Calculated properties

Calculations on RaMnTeO6 in P312, no. 149 (6 GPa) with PBEsol yield an electron effective mass of 0.87 m_0.

Calculations on SnSSe in Ima2, no. 46 with optB88-vdW yield an electron effective mass of 0.58 m_0.

With SCAN, we obtain for Ba3Mg2Cu2As4 in P-3m1 an electron effective mass of 0.63 m_0.

With mBJ, we obtain for magnesium zinc molybdenum oxide (MgZnMo2O8) in P2, no. 3 (remark: doubtful: the differences between the cells may be largely numerical noise or rounding) an electron effective mass of 1.93 m_0.

Calculations on Mg2Cd2TeSe3 in Cm, no. 8 with PBEsol yield an electron effective mass of 0.13 m_0.

With r2SCAN, we obtain for LaLuAl2O6 in P4/mmm (at 12 GPa) an electron effective mass of 0.49 m_0.

With r2SCAN, we obtain for BaHSI in P6_3mc, no. 186 an electron effective mass of 0.75 m_0.

With PBEsol, we obtain for calcium lead telluride (CaPbTe2) in P4/mmm, no. 123 (in the CaSnTe2 lattice) an electron effective mass of 0.12 m_0.

Calculations on Fe2Te3O12 in P2_1/c, no. 14 with r2SCAN+rVV10 (remark: not the ground state) yield an electron effective mass of 1.75 m_0.

With LDA, we obtain for CH4N2S in P2_1/c, no. 14 (4 GPa) (remark: doubtful) an electron effective mass of 1.42 m_0.

Calculations on Sr2BaAsPO8 in R3m, no. 160 with mBJ yield an electron effective mass of 0.58 m_0.

Calculations on Cd3HgSSe3 in Pm with r2SCAN yield an electron effective mass of 0.07 m_0.

Calculations on ScSeF in C2/m, no. 12 with vdW-DF-cx (remark: doubtful) yield an electron effective mass of 0.97 m_0.

Calculations on C12H12S4 in P21/c (at 3 GPa) with LDA yield an electron effective mass of 5.60 m_0.

Calculations on In2AlP2As in Cm, no. 8 (in the In2GaP2As lattice) with r2SCAN yield an electron effective mass of 0.11 m_0.

Calculations on C13H10N4O5 in C2, no. 5 with r2SCAN+D3(BJ)-ATM yield an electron effective mass of 3.63 m_0.

Calculations on sodium sulfide (NaS) in Cmce, no. 64 ([100], [010] shear strain component = +2.25%) with vdW-DF-cx yield an electron effective mass of 0.64 m_0.

With r2SCAN+D3(BJ)-ATM, we obtain for Ba2Si3O8 in P2_1, no. 4 (under biaxial strain of +1.5% in the (001) plane) an electron effective mass of 0.47 m_0.

With HSE06, we obtain for Mg3Cd3S4Se2 in P3m1, no. 156 (under biaxial strain of +1.5% in the (0001) plane) an electron effective mass of 0.21 m_0.

With LDA, we obtain for C4H8N10O8 in P-1, no. 2 (+1.6% biaxial strain in (010), no Poisson relaxation) (remark: doubtful) an electron effective mass of 5.01 m_0.

Calculations on tungsten molybdenum selenide (W2MoSe6) in P-6m2, no. 187 (under biaxial strain of -0.75% in the (0001) plane) with rev-vdW-DF2 yield an electron effective mass of 0.54 m_0.

With r2SCAN, we obtain for calcium tin oxide (Ca2SnO4) in I4/mmm, no. 139 an electron effective mass of 0.38 m_0.

Calculations on SiO2 in P2_12_12_1, no. 19 (under biaxial strain of -0.5% in the (001) plane) with r2SCAN yield an electron effective mass of 0.53 m_0. Measurements on SiO2 (amorphous) find an electron mass of 0.5 m_e (film, tunnelling effective mass, thermally grown thin oxide, Fowler-Nordheim tunnelling).

With HSE06+D3(BJ), we obtain for C3H6N8 in P-1 (at 3 GPa) an electron effective mass of 3.60 m_0.

With r2SCAN, we obtain for Cd3Zn5Se4Te4 in R3m, no. 160 an electron effective mass of 0.10 m_0.

With PBEsol, we obtain for aluminum gallium vanadium oxide (AlGaV2O8) in Cm, no. 8 (remark: doubtful) an electron effective mass of 2.02 m_0.

With PBEsol, we obtain for KCuBi2O2Se2 in P-4m2, no. 115 an electron effective mass of 0.14 m_0.

Calculations on C10H8N2S2 in P21/c (at 2 GPa) with r2SCAN+D3(BJ) yield an electron effective mass of 1.23 m_0.

With PBEsol, we obtain for SrZrSbAsO8 in Cm, no. 8 an electron effective mass of 0.59 m_0.

With TASK, we obtain for KSc2NbO6 in R3 (remark: doubtful) an electron effective mass of 4.16 m_0.

With rVV10, we obtain for COTe in R3m, no. 160 an electron effective mass of 0.94 m_0.

With LAK, we obtain for As2S2Se in R3m, no. 160 (under biaxial strain of +1% in the (0001) plane) an electron effective mass of 0.19 m_0.